Computed values

PBEsol on HSE06 geometries predicts that the hydrogen–hafnium complex (Hᵢ–Hf_Y) in cubic yttrium(III) oxide in Ia3̄ (charge -1, spin 1/2, on the Y site with 6 O at a mean 2.28 Å, about C1 symmetry, nucleus: Y with 6 O at 2.23 to 2.45 Å, with the most spin) (remark: hardly checked against measurements for such a metal; the orbital term is left out, and may be large; the isotropic part lacks core polarization) has a ⁸⁹Y Fermi contact coupling a_iso of -34.9 MHz and an Y-89 axial HFCC b (A∥ = a_iso + 2b) of -3.32 MHz.